gallium zinc oxide (amorphous, 2 Ga per 1 Zn), O atom (neighbours Ga at 1.85 Å (which has 4 O), Ga at 1.87 Å (3 O), Zn at 1.93 Å (4 O); 2.94 Å from the defect) at an O vacancy holding one H (charge -1; as H on metal; the missing O was bonded to 3 Ga; nearest metals Ga at 1.7 Å, Ga at 1.8 Å, Ga at 2.2 Å, Zn at 2.9 Å and Ga at 3.1 Å) / HSE06 ΔSCF on r2SCAN geometries (remark: not checked against measurements; a learned potential made the glass; metals trap two of the electrons; without the cell's charged background, about 0.2 eV higher per unit of positive charge) / core-level O 1s binding-energy shift (relative to its element's mean in the defect-free film): -0.55 eV
pristine β-Ga2O3(010), O atom (bonded to C, and to Ga of the surface; accepting an H bond from O) of intact adsorbed hexafluoroacetylacetone (enol), coverage = 0.73/nm2 / HSE06 ΔSCF on r2SCAN+rVV10 geometries (remark: not checked against measurements; the surface is metastable, as it has a lower form; at best metastable, as a reacted form is lower; a bond of the surface opens) / core-level O 1s binding-energy shift (relative to O bonded to C in gaseous Hhfac): -0.55 eV